DFT results

r2SCAN meta-GGA gives Ta3VCo2 (Fmm2) a mean V–neighbor distance (15 nearest neighbors) of 2.924 Å.